ZrRu4Ga3 [R-3m]
functional: DFT (r2SCAN)
maximum ρλ over the transport axes: 13.6 ×10⁻¹⁶ Ω m²

monoclinic SrAu2Bi3 [C2/m]
functional: r²SCAN+rVV10
maximum ρλ over the transport axes: 28.3 ×10⁻¹⁶ Ω m²

monoclinic La6RuAu2 [P21/c]
functional: DFT (r2SCAN)
maximum ρλ over the transport axes: 41.3 ×10⁻¹⁶ Ω m²

orthorhombic YbAuAl [Pnma]
functional: DFT (r2SCAN)
maximum ρλ over the transport axes: 23.3 ×10⁻¹⁶ Ω m²

rhombohedral CsAmTe2 [R-3m]
functional: r²SCAN+rVV10
maximum ρλ over the transport axes: 218 ×10⁻¹⁶ Ω m²
current spin polarization: 100 %

tetragonal TiNiPtGa [I-4m2]
functional: DFT (r2SCAN)
maximum ρλ over the transport axes: 78.6 ×10⁻¹⁶ Ω m²
current spin polarization: -6 %

monoclinic Au7Zn5 [C2/m]
functional: DFT (r2SCAN)
maximum ρλ over the transport axes: 12.9 ×10⁻¹⁶ Ω m²

orthorhombic Th2CoC [Cmcm]
functional: DFT (r2SCAN)
maximum ρλ over the transport axes: 103 ×10⁻¹⁶ Ω m²

orthorhombic La3Au9Sn2 [Immm]
functional: DFT (r2SCAN)
maximum ρλ over the transport axes: 30.1 ×10⁻¹⁶ Ω m²

Mg5Pd [Pmma]
functional: DFT (r2SCAN)
maximum ρλ over the transport axes: 14.4 ×10⁻¹⁶ Ω m²

ZrRhGa4 [Cmcm]
functional: DFT (r2SCAN)
maximum ρλ over the transport axes: 32.2 ×10⁻¹⁶ Ω m²

Li6Sb2S7 [C2/m]
functional: DFT (r2SCAN)
maximum ρλ over the transport axes: 358 ×10⁻¹⁶ Ω m²

MgNiPt2 [P4/mmm]
functional: DFT (r2SCAN)
maximum ρλ over the transport axes: 22.7 ×10⁻¹⁶ Ω m²

tetragonal Mn6RuPt [P4/mmm]
functional: DFT (r2SCAN)
maximum ρλ over the transport axes: 26.2 ×10⁻¹⁶ Ω m²
current spin polarization: -26 %

trigonal Mo2C [P-31m]
functional: DFT (r2SCAN)
maximum ρλ over the transport axes: 10.0 ×10⁻¹⁶ Ω m²

Sc6GeS3 [P21/m]
functional: DFT (r2SCAN)
maximum ρλ over the transport axes: 33.5 ×10⁻¹⁶ Ω m²

tetragonal SrPd2GaSn [P4/nmm]
functional: DFT (r2SCAN)
maximum ρλ over the transport axes: 21.0 ×10⁻¹⁶ Ω m²

V5W2Mo [I4/mmm]
functional: DFT (r2SCAN)
maximum ρλ over the transport axes: 10.4 ×10⁻¹⁶ Ω m²

orthorhombic Mn3FeRh4 [Pmmm]
functional: DFT (r2SCAN)
maximum ρλ over the transport axes: 73.1 ×10⁻¹⁶ Ω m²

hexagonal Mg2Ru12P7 [P-6]
functional: DFT (r2SCAN)
maximum ρλ over the transport axes: 82.0 ×10⁻¹⁶ Ω m²

tetragonal Sc2AgIn [P4/mmm]
functional: DFT (r2SCAN)
maximum ρλ over the transport axes: 15.8 ×10⁻¹⁶ Ω m²

Ba2Pd3Zn5 [Ibam]
functional: DFT (r2SCAN)
maximum ρλ over the transport axes: 22.8 ×10⁻¹⁶ Ω m²

tetragonal V4WCr5 [P4/mmm]
functional: DFT (r2SCAN)
maximum ρλ over the transport axes: 23.8 ×10⁻¹⁶ Ω m²

VWMo [Cm]
functional: DFT (r2SCAN)
maximum ρλ over the transport axes: 9.39 ×10⁻¹⁶ Ω m²